crystal & symmetry & case & functional & remark & result \\
\hline
the gas-phase dissociative ionization e⁻ + MoO2EtCl → MoO2Cl + C2H5⁺ + 2 e⁻ & - & - & ωB97M-V//ωB97X-D3(BJ) & not checked against measurements & thermochemical threshold at 0 K 10.78 eV \\
dimerized Si(100) (2×1) with a monolayer of Cl, one on each dimer atom & - & C atom (in C4H12N2Sn; bonded to 3 H and N; one of 4 alike) of reacted Sn(NMe2)4 (split into C4H12Cl2N2Sn (with Cl2 from the slab, with no bond to the surface) and 2 × C2H6N (on Si)), coverage 0.85 per nm² & r2SCAN ΔSCF on r2SCAN+rVV10 geometries & its lab check passed, but had no case like this; other products may be lower & C 1s core-electron binding energy (CEBE) from the adsorbate-free substrate's vacuum level on a scale anchored to one measured line 290.93 eV \\
an O vacancy with 2 N in place of 2 O beside it near the interface of amorphous HfO2 on amorphous In2O3 & - & 2.4 Å into the amorphous In2O3 from interface 1 & TASK & one site in one model; the glass itself may hold the carrier; the same calculation in HSE06 missed its lab check & E(+3/+1) − E$_{V}$, with E$_{V}$ of amorphous In$_{2}$O$_{3}$ 0.72 eV \\
Mo & #229 & [-111] step on the (211) surface, unreconstructed, one layer high, from the vicinal (312) surface with terraces 6.6 Å wide & DFT (PBEsol) & the same calculation in r2SCAN+rVV10 missed its lab check & E$_{step}$ per period along the step 173 meV; step line energy 64.0 meV/Å \\
gaseous SnF4(py)⁻ & - & doublet, anion of: tetrafluoro(pyridine)tin & ωB97X-D3(BJ) & - & maximum Hirshfeld atomic spin population for F 0.12; Hirshfeld spin population on the pyridine ligand 0.07 \\
Hf1 O4 Zr1 & #7 & La$_{Zr}$ center, polar orthorhombic phase, Hf and Zr in alternate (001) planes, charge +2, spin 3/2, about C1 symmetry & PBEsol on HSE06 geometries & a lower, rearranged state exists; the ground state is unsure; the defect's images may have set the spin's place & summed spin population Σρ(Hf) -0.03 electrons; summed spin population Σρ(La) 0.05 electrons; summed spin population Σρ(O) 3.02 electrons; summed spin population Σρ(Zr) -0.04 electrons \\
formation of Al(Me-amd)(CH$_{3}$)* and CH$_{3}$* from Al(Me-amd)(CH$_{3}$)$_{2}$* at the Al/Rh-terminated (110) surface of RhAl & - & Me-amd: N,N'-dimethylacetamidinate & rev-vdW-DF2 & this method missed its lab check & activation energy from the adsorbed reactant 0.16 eV; apparent activation barrier, referenced to the gas-phase reactant -1.51 eV \\
adsorbed [Ir(acac)(CO)$_{2}$] on the (111) surface of iridium & - & acac: acetylacetonate & detailed balance with unit sticking on rev-vdW-DF2 & this method missed its lab check on binding energies & log10 of the rate constant for desorption in s⁻¹ at 200 °C -12.9; log10 of the rate constant for desorption in s⁻¹ at 300 °C -7.4; log10 of the rate constant for desorption in s⁻¹ at 400 °C -3.6 \\
gaseous Zn(NHMe)⁺ & - & singlet, cation of: (methylamido)zinc & ωB97M-V//ωB97X-D3(BJ) & a ground state's spin is unsure; the ion is at best metastable & ΔE$_{elec}$(triplet − singlet) 0.09 eV \\
atomic N adsorbed on bare Al(111) & - & coverage 0.91 per nm² & r2SCAN+rVV10 & - & adsorbate-induced work-function shift, Δφ 0.07 eV; absolute value of the Hirshfeld magnetic moment on the adsorbate 0.00 Bohr magnetons \\
wurtzite ZnO(0001) hydroxylated with 5.6 bridging OH per nm², after substitution of 3.7 OH per nm² by F & - & reaction OH(surface) + HF(g) → F(surface) + H2O(g), 1.08 nm² cell & r2SCAN+rVV10 & not checked against measurements; the polar slab has an unscreened field & coverage-averaged reaction energy, 0 → this coverage -0.43 eV; mean ΔE$_{rxn}$ from 1.9 nm⁻² up to this coverage -0.37 eV \\
bare (0001) face of ruthenium & - & reaction [C6H17N2Si]* + HfCp(NMe2)3 → NMe2* + [C6H17N2Si]Hf(C5H5)(NMe2)2* (HfCp(NMe2)3 = (cyclopentadienyl)tris(dimethylamido)hafnium) at a full inhibitor layer of bis(dimethylamino)dimethylsilane (bound by SiMe2(NMe2)2 → SiC6H17N2* + ½ H2; 1.9 per nm²), 1.57 nm² cell & r2SCAN+rVV10 & not checked against measurements; a structure isn't fully relaxed; from a constrained structure, not a true saddle & E$_{TS}$ − E(separated reactants) 2.48 eV; E$_{a}$ from the adsorbed state 3.28 eV \\